Computed values

According to HSE06 band edges on the r²SCAN+rVV10 line-up, a shorted FeCAP made of (001)-oriented Pca21 ZrO2 and W(110) electrodes (8 cation planes thick, bcc W strained to fit the film, abrupt single-domain model, polarization counted from cubic fluorite, with 1 O added for each outermost cation at its top interface, polarized away from the top interface) (remark: this method missed its lab check) has an EC − EF at the interface that the polarisation points away from of 2.34 eV, an electron Schottky barrier height with polarization pointing toward the interface of 2.36 eV, a p-type Schottky barrier with polarisation pointing away from the interface of 3.21 eV and a Φp (P pointing toward the interface) of 3.19 eV.

At the r²SCAN+rVV10 level, an MFM capacitor at 0 V (ferroelectric: tetragonal P4mm PbTiO3 (001), both electrodes: Pt (001)) (film of 17 cation planes ending in TiO2, fcc Pt taking the film's in-plane lattice, abrupt single-domain model, one complete Al layer replacing the outermost cations at the top interface, top interface at the head of P) (remark: the same calculation in HSE06 missed its lab check; carriers spilled into the film in r2SCAN+rVV10, so barriers and fields reflect a pinned band edge, not the interface) shows an EC − EF at the interface that the polarisation points away from of 0.78 eV, an electron Schottky barrier height with polarization pointing toward the interface of -0.13 eV, a p-type Schottky barrier with polarisation pointing away from the interface of 1.24 eV and a Φp (P pointing toward the interface) of 2.14 eV.

According to TASK on r²SCAN+rVV10 geometries, a shorted capacitor of polar (Pca21) ZrO2 (001) between Ti-ended TiN(111) electrodes (8 cation planes thick, rock-salt TiN strained to fit the film, abrupt single-domain model, polarization counted from cubic fluorite, with 1/2 O removed and 1/2 N added for each outermost cation at its top interface, polarized away from the top interface) (remark: the same calculation in HSE06 missed its lab check; a band edge is near the Fermi level in r2SCAN+rVV10, so carriers may spill into the film; electrons in the film probably pin an interface's barrier) has an EC − EF at the interface that the polarisation points away from of 1.16 eV, an electron Schottky barrier height with polarization pointing toward the interface of 0.19 eV, a p-type Schottky barrier with polarisation pointing away from the interface of 3.97 eV and a Φp (P pointing toward the interface) of 4.94 eV.

At the HSE06 band edges on the r²SCAN+rVV10 line-up level, a capacitor at V = 0 (film: wurtzite Al0.67Sc0.33N (0001), both electrodes: TiN (111) with Ti termination) (8 cation planes thick, ordered alloy with zigzag chains of the rarer cation, rock-salt TiN strained to fit the film, single domain, with Si in place of all the outermost cations at its top interface, polarized away from the top interface) (remark: this method missed its lab check; the electrode is strained by up to 5.6%; an interface reacted; carriers spilled into the film in r2SCAN+rVV10, so barriers and fields reflect a pinned band edge, not the interface) shows an EC − EF at the interface that the polarisation points away from of -0.10 eV, an electron Schottky barrier height with polarization pointing toward the interface of 2.23 eV, a p-type Schottky barrier with polarisation pointing away from the interface of 4.54 eV and a Φp (P pointing toward the interface) of 2.21 eV.

At the RPBE on r²SCAN+rVV10 geometries level, (0001)-oriented wurtzite AlN between shorted (111)-oriented platinum electrodes (8 cation planes thick, fcc Pt strained to fit the film, abrupt single-domain model, with 2/3 N added for each outermost cation at its top interface, polarized toward the top interface) (remark: the same calculation in HSE06 missed its lab check; an electrode reconstructed) shows an EC − EF at the interface that the polarisation points away from of 3.06 eV, an electron Schottky barrier height with polarization pointing toward the interface of 2.85 eV, a p-type Schottky barrier with polarisation pointing away from the interface of 1.27 eV and a Φp (P pointing toward the interface) of 1.49 eV.

At the TASK on r²SCAN+rVV10 geometries level, an orthorhombic (Pca2_1) HfO2(001) ferroelectric capacitor with Ti-terminated TiN(111) electrodes at zero bias (8 cation planes thick, rock-salt TiN strained to fit the film, abrupt single-domain model, polarization counted from cubic fluorite, with 1/2 O removed for each outermost cation at its top interface, polarized toward the top interface) (remark: the same calculation in HSE06 missed its lab check; electrons in the film probably pin an interface's barrier) shows an EC − EF at the interface that the polarisation points away from of 1.36 eV, an electron Schottky barrier height with polarization pointing toward the interface of 0.39 eV, a p-type Schottky barrier with polarisation pointing away from the interface of 4.44 eV and a Φp (P pointing toward the interface) of 5.41 eV.

According to LDA on r²SCAN+rVV10 geometries, a shorted capacitor of tetragonal (P42/nmc) ZrO2 (100) between Ru(0001) electrodes (8 cation planes thick, clamped to the polar phase's lattice, pseudocubic indices, fourfold axis in the plane along the polar phase's long axis, hcp Ru strained to fit the film, abrupt single-domain model) (remark: the same calculation in HSE06 missed its lab check; the electrode is strained by up to 5.5%; the film's middle turned polar) has a ΦBn averaged over both interfaces of 1.22 eV and a hole barrier height averaged over both interfaces of 2.57 eV.

According to PBEsol on r²SCAN+rVV10 geometries, a shorted capacitor of wurtzite Ga0.67Sc0.33N (0001) between Pd(111) electrodes (8 cation planes thick, ordered alloy with zigzag chains of the rarer cation, fcc Pd strained to fit the film, abrupt single-domain model) (remark: the same calculation in HSE06 missed its lab check) has an EC − EF at the interface that the polarisation points away from of 1.96 eV, an electron Schottky barrier height with polarization pointing toward the interface of 1.82 eV, a p-type Schottky barrier with polarisation pointing away from the interface of 1.08 eV and a Φp (P pointing toward the interface) of 1.22 eV.

At the PBEsol with a finer k-mesh on r²SCAN+rVV10 geometries level, a metal-ferroelectric-metal stack of (111)-oriented Pca2_1 Hf0.5Zr0.5O2 and Rh(111) electrodes at zero bias (6 cation planes thick, ordered alloy, fcc Rh strained to fit the film, abrupt single-domain model, polarization counted from cubic fluorite, with 1/2 O removed for each outermost cation at its top interface, polarized toward the top interface) (remark: the same calculation in HSE06 missed its lab check) shows an EC − EF at the interface that the polarisation points away from of 1.74 eV, an electron Schottky barrier height with polarization pointing toward the interface of 1.62 eV, a p-type Schottky barrier with polarisation pointing away from the interface of 2.29 eV and a Φp (P pointing toward the interface) of 2.41 eV.

At the PBEsol with a finer k-mesh on r²SCAN+rVV10 geometries level, a shorted capacitor of wurtzite Al0.86B0.14N (0001) between V-ended VN(111) electrodes (8 cation planes thick, ordered alloy with zigzag chains of the rarer cation, rock-salt VN strained to fit the film, single domain) (remark: the same calculation in HSE06 missed its lab check; an interface reacted; sensitive to spin) shows an EC − EF at the interface that the polarisation points away from of 1.84 eV, an electron Schottky barrier height with polarization pointing toward the interface of 2.05 eV, a p-type Schottky barrier with polarisation pointing away from the interface of 2.58 eV and a Φp (P pointing toward the interface) of 2.38 eV.

At the TASK on r²SCAN+rVV10 geometries level, a shorted capacitor of polar (Pca21) ZrO2 (001) between Mo(110) electrodes (8 cation planes thick, bcc Mo strained to fit the film, abrupt single-domain model, polarization counted from cubic fluorite, with 1/2 N added for each outermost cation at its top interface, polarized toward the top interface) (remark: the same calculation in HSE06 missed its lab check) shows an EC − EF at the interface that the polarisation points away from of 1.64 eV, an electron Schottky barrier height with polarization pointing toward the interface of 1.04 eV, a p-type Schottky barrier with polarisation pointing away from the interface of 3.51 eV and a Φp (P pointing toward the interface) of 4.10 eV.

At the HSE06 band edges on the r²SCAN+rVV10 line-up level, a shorted capacitor of wurtzite Al0.86B0.14N (0001) between MoSi2(110) electrodes (8 cation planes thick, ordered alloy with zigzag chains of the rarer cation, tetragonal MoSi2 strained to fit the film, abrupt single-domain model) (remark: this method missed its lab check; an electrode reconstructed) shows an EC − EF at the interface that the polarisation points away from of 3.02 eV, an electron Schottky barrier height with polarization pointing toward the interface of 2.64 eV, a p-type Schottky barrier with polarisation pointing away from the interface of 2.83 eV and a Φp (P pointing toward the interface) of 3.21 eV.

At the PBEsol with a finer k-mesh on r²SCAN+rVV10 geometries level, a shorted capacitor of polar (Pca21) Hf0.5Zr0.5O2 (001) between W(110) electrodes (8 cation planes thick, ordered alloy, bcc W strained to fit the film, abrupt single-domain model, polarization counted from cubic fluorite, with Ti in place of all the outermost cations at its top interface, polarized toward the top interface) (remark: the same calculation in HSE06 missed its lab check) shows an electron Schottky barrier height with polarization pointing toward the interface of 1.87 eV.

According to PBEsol with a finer k-mesh on r²SCAN+rVV10 geometries, a shorted capacitor of wurtzite Al0.67Sc0.33N (0001) on Al(111) and under Ru(0001) (8 cation planes thick, ordered alloy with zigzag chains of the rarer cation, fcc Al and hcp Ru strained to fit the film, abrupt single-domain model, polarized away from the top interface) (remark: the same calculation in HSE06 missed its lab check) has an EC − EF at the interface that the polarisation points away from of 1.06 eV, an electron Schottky barrier height with polarization pointing toward the interface of 0.77 eV, a p-type Schottky barrier with polarisation pointing away from the interface of 1.65 eV and a Φp (P pointing toward the interface) of 1.95 eV.

At the RPBE on r²SCAN+rVV10 geometries level, a shorted FeCAP made of (001)-oriented Pca21 Hf0.5Zr0.5O2 and Mo(110) electrodes (8 cation planes thick, ordered alloy, bcc Mo strained to fit the film, abrupt single-domain model, polarization counted from cubic fluorite, with Zn in place of all the outermost cations and 1 O removed for each outermost cation at its top interface, polarized toward the top interface) (remark: the same calculation in HSE06 missed its lab check; the film became distorted at an interface) shows an EC − EF at the interface that the polarisation points away from of 1.46 eV, an electron Schottky barrier height with polarization pointing toward the interface of 1.52 eV, a p-type Schottky barrier with polarisation pointing away from the interface of 2.66 eV and a Φp (P pointing toward the interface) of 2.59 eV.

At the r²SCAN+rVV10 level, a shorted FeCAP made of (001)-oriented Pca21 HfO2 and Mo(110) electrodes (8 cation planes thick, bcc Mo strained to fit the film, abrupt single-domain model, polarization counted from cubic fluorite, with 1/2 N added for each outermost cation at its top interface, polarized toward the top interface) (remark: the same calculation in HSE06 missed its lab check) shows an EC − EF at the interface that the polarisation points away from of 1.89 eV, an electron Schottky barrier height with polarization pointing toward the interface of 1.84 eV, a p-type Schottky barrier with polarisation pointing away from the interface of 3.06 eV and a Φp (P pointing toward the interface) of 3.11 eV.

At the PBEsol with a finer k-mesh on r²SCAN+rVV10 geometries level, an MFM capacitor at 0 V (ferroelectric: tetragonal P4mm PbZr0.5Ti0.5O3 (001), both electrodes: Pt (001)) (16 cation planes thick, ending in (Zr,Ti)O2 below and PbO above, ordered alloy, fcc Pt strained to fit the film, abrupt single-domain model, polarized away from the top interface) (remark: the same calculation in HSE06 missed its lab check) shows an EC − EF at the interface that the polarisation points away from of 1.71 eV, an electron Schottky barrier height with polarization pointing toward the interface of 0.71 eV, a p-type Schottky barrier with polarisation pointing away from the interface of 0.70 eV and a Φp (P pointing toward the interface) of 1.70 eV.

At the PBEsol on r²SCAN+rVV10 geometries level, a shorted FeCAP made of (111)-oriented Pca21 Hf0.5Zr0.5O2 and Ru(0001) electrodes (6 cation planes, ordered alloy film, hcp Ru strained in-plane to the film, monodomain with abrupt interfaces, P from cubic fluorite, top electrode's first atomic layer swapped entirely for Mo, down-polarized (away from the top interface)) (remark: the same calculation in HSE06 missed its lab check) shows an EC − EF at the interface that the polarisation points away from of 0.98 eV, an electron Schottky barrier height with polarization pointing toward the interface of 1.76 eV, a p-type Schottky barrier with polarisation pointing away from the interface of 3.05 eV and a Φp (P pointing toward the interface) of 2.27 eV.

At the TASK on r²SCAN+rVV10 geometries level, an orthorhombic (Pca2_1) Hf0.5Zr0.5O2(001) ferroelectric capacitor with N-terminated TiN(111) electrodes at zero bias (tFE = 8 cation layers, ordered cations, B1-TiN strained to the FE lattice, abrupt monodomain model, P vs. cubic fluorite) (remark: the same calculation in HSE06 missed its lab check; an electrode reconstructed) shows an EC − EF at the interface that the polarisation points away from of 3.18 eV, an electron Schottky barrier height with polarization pointing toward the interface of 4.78 eV, a p-type Schottky barrier with polarisation pointing away from the interface of 2.20 eV and a Φp (P pointing toward the interface) of 0.61 eV.

According to TASK on r²SCAN+rVV10 geometries, a wurtzite-phase Al0.67Sc0.33N (0001) layer between two grounded Ru (0001) contacts (8 cation planes thick, ordered alloy with zigzag chains of the rarer cation, hcp Ru strained to fit the film, abrupt single-domain model, with 2/3 N added for each outermost cation at its top interface, polarized away from the top interface) (remark: the same calculation in HSE06 missed its lab check) has an EC − EF at the interface that the polarisation points away from of 2.94 eV, an electron Schottky barrier height with polarization pointing toward the interface of 2.02 eV, a p-type Schottky barrier with polarisation pointing away from the interface of 0.83 eV and a Φp (P pointing toward the interface) of 1.75 eV.